We ran r2SCAN meta-GGA on LaLuSc₂O₆ [Pm] and found that its density is 6.377 g/cm³, its mean distance to the nearest neighbour is 2.128 Å, its lattice constant a is 5.806 Å, its lattice constant b is 3.571 Å, its lattice constant c is 6.277 Å and its β of the conventional cell is 90.99 °.

We ran mBJ on lanthanum zirconium oxide [Fd3̄m] ([001] axis strained uniaxially by +3%) and found that its calculated band gap is 4.56 eV.

We ran PET-OMat-S (machine-learned potential) on Hf₄S₅Te₃ [Cm] and found that its volume is 26.4 Å³ per atom.

When NaAsSSe [R3m] (on the lattice of NaSbSSe) is calculated with DFT (PBE), the lowest optical phonon at the zone centre (negative if imaginary) is -87.84 cm⁻¹, the mean electronic relative permittivity is 12.33 and the long-wavelength refractive index (mean over directions) is 3.511.